{"formula": "bond scission of adsorbed CH₂C(CH₂)CH₂O that gives CH₂C(CH₂)CHO* and H* on ruthenium (0001)", "xc": "harmonic transition-state theory on RPBE//rev-vdW-DF2", "log10 of the forward rate constant in s⁻¹ (200 °C)": 10.6, "log10 of the forward rate constant in s⁻¹ (300 °C)": 11.1, "log10 of the forward rate constant in s⁻¹ (400 °C)": 11.5, "log10 of the backward rate constant in s⁻¹ (300 °C, per site at unit coverages)": 6.6}
{"formula": "MoH(CO)₂* dissociation into MoH(CO)* and CO* on Mo(110)", "xc": "harmonic transition-state theory on rev-vdW-DF2", "remark": "this method missed its lab check on barriers", "log10 of the forward rate constant in s⁻¹ (200 °C)": 7.9, "log10 of the forward rate constant in s⁻¹ (300 °C)": 8.8, "log10 of the forward rate constant in s⁻¹ (400 °C)": 9.5, "log10 of the backward rate constant in s⁻¹ (300 °C, per site at unit coverages)": 11.2}
{"formula": "bond scission of adsorbed Zn(C₂H₅)F that gives Zn(C₂H₅)* and F* on iridium (111)", "xc": "harmonic transition-state theory on r2SCAN+rVV10//rev-vdW-DF2", "remark": "the same calculation in rev-vdW-DF2 missed its lab check on barriers; no saddle was found on the path", "log10 of the forward rate constant in s⁻¹ (200 °C)": 10.2, "log10 of the forward rate constant in s⁻¹ (300 °C)": 10.8, "log10 of the forward rate constant in s⁻¹ (400 °C)": 11.2, "log10 of the reaction probability per collision from the gas (300 °C)": 0.0}
{"formula": "loss of one H atom from adsorbed HCOOH to the Rh(111) surface, leaving HCOO* and H*, at a CH₃C precoverage of 4.0 per nm²", "case": "in-plane cell area 1.01 nm²", "xc": "harmonic transition-state theory on optB88-vdW//rev-vdW-DF2", "remark": "the same calculation in rev-vdW-DF2 missed its lab check on clean surfaces' barriers", "log10 of the forward rate constant in s⁻¹ (200 °C)": 11.9, "log10 of the forward rate constant in s⁻¹ (300 °C)": 12.1, "log10 of the forward rate constant in s⁻¹ (400 °C)": 12.3, "log10 of the backward rate constant in s⁻¹ (300 °C, per site at unit coverages)": 6.4}